Calculated properties

Crystal	Symmetry	System	Method	Result
half-Heusler HfNiSi	-	uniaxially strained by +2.25% along [001], zero transverse strain	optB86b-vdW	lowest zone-centre optic mode frequency (negative when imaginary) 228.7 cm⁻¹
CoPdPt2Ni4	Pmmm	-	GGA-PBEsol	density of states within about 0.2 eV of the Fermi energy 1.345 states/eV per atom; spin polarization ratio near the Fermi energy -55.02 %; highest spin moment of any atom 1.838 μ_B
Zn6S4TeSe	R3	-	MACE-MPA-0 (machine-learned potential)	V/N 22.3 Å³ per atom
Ba2PtH6	Cmce	-	HSE06@PBE	calculated Eg^dir 2.465 eV